MVS predicts that In₂Au₄AsBi in #139 (remark: doubtful) has a DOS within ~0.2 eV of EF of 0.432 states/eV per atom. DFT-HSE06 predicts that TlInCl₃ in #146 ((0001) plane strained biaxially by +1.5%, remaining dimensions unchanged) has a calculated electronic band gap of 2.89 eV.